First-principles data

crystal; space group; case; theory; remark; result
Sr2InAlS5; Cmc21, #36; free holes; r²SCAN+SOC; -; "peak relaxation-time-normalized power factor at 300 K 8.6 ×10¹⁰ W/(m K² s); peak relaxation-time-normalized power factor at 600 K 19 ×10¹⁰ W/(m K² s); peak relaxation-time-normalized power factor at 900 K 26 ×10¹⁰ W/(m K² s)"
K4SiO4; P21/c, #14; free carriers (electrons); r²SCAN+SOC; -; "thermopower at 900 K for a doping level of 1e+18 cm⁻³ -547 μV K⁻¹; thermopower at 900 K for a doping level of 1e+19 cm⁻³ -350 μV K⁻¹; thermopower at 900 K for a doping level of 1e+20 cm⁻³ -166 μV K⁻¹"
Co3Cr4(PO4)6; P-1, #2; -; r²SCAN+U; without LO-TO splitting; top zone-centre optical mode 1238 cm-1
CaYAuTe3; P21/m, #11; -; r²SCAN and r²SCAN+rVV10; -; "optical permittivity ε_opt 9.73; ε_ionic 9.62; refractive index 3.12; refractive index anisotropy (Δn) 0.303; below-gap reflectance 0.265; optical polarizability 31.2 Å³ per formula unit"